According to GGA-PBEsol, the Ta-doped Σ5 (210)[001] symmetric tilt grain boundary in bcc Mo (1.13 solutes per nm² of boundary) (remark: the same calculation in r2SCAN missed its lab check) has a segregation energy from its most stable site in bulk Mo (negative if bound) (most stable site) of -0.13 eV.